Simulation summary

PBEsol on HSE06 geometries gives Cu in an interstitial position paired with a substitutional Mg impurity at the Si site in α-quartz SiO<sub>2</sub> (P3<sub>2</sub>21, trigonal) (charge +2, spin 3/2, about C1 symmetry, nucleus: Si with 4 O at 1.59 to 1.68 Å, 1.68 Å from the atom with the most spin) (remark: the isotropic part lacks core polarization) a ²⁹Si Fermi contact term of 10.0 MHz and an axial spin-dipolar term b of the ²⁹Si A-tensor (A∥ = a<sub>iso</sub> + 2b) of 0.12 MHz.
DD-PBE0 on HSE06 geometries gives Ru in an interstitial position in 4H-SiC (4H polytype, charge +1, spin 1/2, about Cs symmetry, nucleus: Si with 4 C at 1.86 to 1.93 Å and 1 Ru at 2.63 Å, 2.63 Å from the atom with the most spin) (remark: the isotropic part lacks core polarization) a ²⁹Si Fermi contact term of -40.2 MHz and an axial spin-dipolar term b of the ²⁹Si A-tensor (A∥ = a<sub>iso</sub> + 2b) of -1.47 MHz.
PBEsol on HSE06 geometries gives S on Si's site in diamond cubic Si (Fd-3m) (charge +1, spin 1/2, about Td symmetry, nucleus: Si with 4 Si at 2.34 to 2.37 Å, 2.34 Å from the atom with the most spin, mean of 12 alike) (remark: the isotropic part lacks core polarization) a ²⁹Si Fermi contact term of 3.79 MHz and an axial spin-dipolar term b of the ²⁹Si A-tensor (A∥ = a<sub>iso</sub> + 2b) of 0.09 MHz.
PBEsol on HSE06 geometries gives H in an interstitial position paired with a substitutional La impurity at the Hf site in HfSiO<sub>4</sub> (I4<sub>1</sub>/amd, tetragonal) (charge +1, spin 1/2, about C1 symmetry, nucleus: Si with 4 O at 1.61 to 1.66 Å, 2.83 Å from the atom with the most spin) (remark: the defect's images may have set the spin's place; the isotropic part lacks core polarization) a ²⁹Si Fermi contact term of 11.3 MHz and an axial spin-dipolar term b of the ²⁹Si A-tensor (A∥ = a<sub>iso</sub> + 2b) of -0.49 MHz.